PBEsol predicts that a chlorine-on-oxygen substitution (ClO) in ScOF (scandium oxyfluoride) (P4_12_12) (dopant: Cl, 25%) (remark: doubtful: the moment doesn't fit the electron count, so bands are partly filled on this k-mesh) has a total spin moment per cell of 0.900 Bohr magnetons and a largest local magnetic moment (spin contribution) of 0.169 Bohr magnetons.
HISS predicts that MgZnScAs2 (P3m1) has a theoretical VBM–CBM gap of 0.00 eV.
vdW-DF3-opt2 predicts that Ga2AlAs3 (C2) has a hole conductivity effective mass (directional harmonic mean) of 0.111 mₑ.
HSE06 predicts that a lithium-on-antimony substitution (LiSb) in Sb2Se2Te (R-3m) (sublattice concentration 1/26) (remark: doubtful: the k-mesh, or the interpolation on it, may be too coarse) has a theoretical widest gap in the density of states around E_F of 0.735 eV.
MGGAC predicts that the (11-20) surface of LiSbO3 (R-3c) (5.2 Å film) has an ionization potential (IP) of 7.71 eV.
r²SCAN predicts that the (10-11) surface plane of Rh4Cu (R-3m) (d_slab = 6.9 Å) has a work function of 4.65 eV.
PBEsol gives the (010) surface of Sc2IrCoGa4 (Amm2) (6.1 Å film) a density of states within about 0.2 eV of the Fermi energy of 0.797 states/eV per atom.
HSE06 gives a gallium-on-zinc substitution (GaZn) (site 3 of 4) in Hg3Zn4Te7 (Cm) (dopant: Ga, 12.5%) a theoretical widest gap in the density of states around E_F of 0.672 eV and a theoretical highest occupied to lowest unoccupied eigenvalue gap of 0.000 eV.